{"formula": "LiBi3O4Br2", "sg": "Amm2", "xc": "r²SCAN", "conduction-band density-of-states effective mass [m_0]": 0.93, "CB effective density of states at 300 K [cm⁻³]": 2.3e+19, "energy distance from the lowest conduction band to the next [eV]": 0.52, "effective mass (holes) [m_0]": 1.8, "valence-band density-of-states effective mass [m_0]": 3.1, "hole effective density of states (Nv) at 300 K [cm⁻³]": 1.4e+20}
{"formula": "SrZn2GaGe", "sg": "Imm2", "xc": "r²SCAN", "absolute value of the nuclear quadrupole coupling constant of gallium [MHz]": 21.6, "frequency of the uppermost Ga NQR line [MHz]": 11.5, "electric field gradient V_zz at Ge [×10²¹ V/m²]": 2.65, "asymmetry parameter η of the Ge EFG tensor": 0.54, "absolute value of the nuclear quadrupole coupling constant of germanium [MHz]": 12.6, "frequency of the uppermost Ge NQR line [MHz]": 2.05}
{"formula": "PbCdZnO4", "sg": "Imma", "xc": "r2SCAN shifted to the HSE06 gap", "a-axis refractive index at 589 nm": 2.57, "refractive index along the b axis at 589 nm": 2.39, "RI at 589 nm (along c)": 2.49}
{"formula": "Am2SnS5", "sg": "Pbam", "xc": "r²SCAN", "net spin moment [μB/atom]": 1.50}
{"formula": "C4H17B11", "sg": "P2_1/m", "xc": "r2SCAN+rVV10", "electron effective mass m* [m_0]": 4.20}
{"formula": "NaBa4F10", "sg": "C2/m", "xc": "r²SCAN", "electron effective mass along a [m_0]": 2.8, "effective electron mass in the b direction [m_0]": 4.6}
{"formula": "La2CuZrO6", "sg": "P2_1/m", "xc": "r²SCAN", "average volume per atom [Å3/atom]": 13.3}
{"formula": "CeRu2Al10", "sg": "Cmcm", "xc": "r²SCAN", "Bader volume averaged over Ce sites [Å³]": 20.5, "Bader volume averaged over Ru sites [Å³]": 36.1, "Bader volume averaged over Al sites [Å³]": 11.9}
{"formula": "VSiF6", "sg": "R-3", "xc": "r2SCAN+U", "net magnetization [T]": 0.38}
{"formula": "MnCrO4", "sg": "Cmcm", "xc": "r2SCAN+U", "slope of E_g versus pressure [meV/GPa]": -102, "calculated hydrostatic deformation potential of the gap (dE_g/dlnV) [eV]": 5.81, "calculated hydrostatic deformation potential of the lowest direct gap (dE/d ln V) [eV]": 5.81, "log-log slope of magnetic moment versus volume": -0.15, "bulk modulus under hydrostatic loading [GPa]": 57.2}
{"formula": "C13H14N2O2", "sg": "P-1", "xc": "r2SCAN+rVV10 shifted to the HSE06 gap", "refractive index at 589 nm in a direction 44° from the a axis": 1.62, "principal refractive index at 589 nm (axis inclined 20° to c)": 1.79, "index of refraction at 18° to the b-axis for a wavelength of 589 nm": 1.83}
{"formula": "TiFe6Si5", "sg": "Immm", "xc": "r²SCAN", "minimum iron–silicon bond distance d_min [Å]": 2.35, "minimum titanium–iron bond distance d_min [Å]": 2.42}
{"formula": "Fe6NiGaN2", "sg": "Fm-3m", "xc": "r²SCAN", "number of electrons in occupied 4p states per Ga atom": 2.7, "centroid of the occupied Ga 4p PDOS (E_F = 0) [eV]": -3.82, "number of electrons in occupied 2p states per N atom": 4.3, "centroid of the occupied N 2p PDOS (E_F = 0) [eV]": -6.98}
{"formula": "La3Cu2AgIn3", "sg": "P-62m", "xc": "r²SCAN", "number of electrons in occupied 4d states per Ag atom": 9.7, "centroid of the occupied Ag 4d PDOS (E_F = 0) [eV]": -5.32, "number of electrons in occupied 5s states per In atom": 1.2, "centroid of the occupied In 5s PDOS (E_F = 0) [eV]": -5.57, "number of electrons in occupied 5p states per In atom": 2.3, "centroid of the occupied In 5p PDOS (E_F = 0) [eV]": -2.03}
{"formula": "ZrBeSi", "sg": "P6_3/mmc", "xc": "r²SCAN", "E_form [eV per atom]": -0.79}
{"formula": "YBi(BO3)2", "sg": "R-3", "xc": "r²SCAN", "m_e* (∥ ab) [m_0]": 1.0, "electron effective mass along c [m_0]": 1.2}
{"formula": "Fr3CrH6", "sg": "Fm-3m", "xc": "r²SCAN", "Bader volume averaged over Fr sites [Å³]": 40.8, "Bader volume averaged over Cr sites [Å³]": 11.6, "Bader volume averaged over H sites [Å³]": 12.4}
{"formula": "Ag2UO2F4", "sg": "C2/m", "xc": "r²SCAN", "absolute value of the nuclear quadrupole coupling constant of oxygen [MHz]": 1.60, "frequency of the uppermost O NQR line [MHz]": 0.446, "electric field gradient V_zz at F [×10²¹ V/m²]": 4.12, "asymmetry parameter η of the F EFG tensor": 0.55}
{"formula": "Rb4BaMn3F12", "sg": "Im-3m", "xc": "r2SCAN+U", "mean Bader effective charge Q_B of Rb [e]": 0.91, "mean Bader effective charge Q_B of Ba [e]": 1.67, "mean Bader effective charge Q_B of Mn [e]": 1.64, "mean Bader effective charge Q_B of F [e]": -0.85}
{"formula": "BaNi", "sg": "R-3m", "xc": "r2SCAN+rVV10", "mean Bader effective charge Q_B of Ba [e]": 0.75, "mean Bader effective charge Q_B of Ni [e]": -0.73}
{"formula": "La4Mg3Co2", "sg": "P2/m", "xc": "r²SCAN", "remark": "metallic, and in good metals electrons carry most of the heat", "Pugh's ratio B/G": 2.16, "longitudinal sound velocity v_L [km/s]": 3.39, "sound velocity v_T (shear mode) [km/s]": 1.81, "mean sound velocity v_m [km/s]": 2.03, "Debye temperature (Θ_D) [K]": 200, "minimum lattice thermal conductivity [W/(m K)]": 0.43}
{"formula": "Tl3Mn2PaSe6", "sg": "C2/m", "xc": "r2SCAN+rVV10 shifted to the HSE06 gap", "static index of refraction (electronic only)": 3.06, "ε_∞": 9.38, "real refractive index (589 nm)": 3.85, "long-wavelength birefringence": 0.148, "birefringence at a wavelength of 589 nm": 0.034, "direct absorption edge (α = 1 μm⁻¹) [eV]": 1.92}
{"formula": "C24H16HgMn2N4S6Sb2", "sg": "P-1", "xc": "r2SCAN+rVV10", "incompressibility [GPa]": 16}
{"formula": "Cu2Ti3O8", "sg": "C2/m", "xc": "r²SCAN", "mean Bader effective charge Q_B of Cu [e]": 1.25, "mean Bader effective charge Q_B of Ti [e]": 2.30, "mean Bader effective charge Q_B of O [e]": -1.18}